Formula  Space group  Functional  Remark  Result
Zr5TiIn6  Immm, #71  r2SCAN meta-GGA  -  main component V_zz of the EFG tensor at Ti 2.68 ×10²¹ V/m²; η of the EFG at Ti 0.37; modulus of the titanium nuclear quadrupole coupling e²Qq/h 16.0 MHz; highest pure quadrupole resonance frequency of titanium 3.39 MHz
MgTa5Ir6  Immm, #71  r2SCAN meta-GGA  metallic, and in good metals electrons carry most of the heat  ratio of bulk modulus to shear modulus 2.11; longitudinal speed of sound 4.92 km/s; shear sound velocity 2.65 km/s; average sound speed v_avg 2.96 km/s; T_D 352 K; minimum phonon thermal conductivity 0.91 W/m-K
K3Tl3OsO8  C2/m, #12  r2SCAN meta-GGA  -  effective electron mass in the b direction 0.77 m_e; electron effective mass m_e* along the c direction 3.2 m_e; conduction-band effective mass along the bc-plane normal 35 m_e
CaLaNi2In4  Amm2, #38  r2SCAN meta-GGA  -  ρλ figure of merit along the worst transport axis 20.1 ×10⁻¹⁶ Ω m²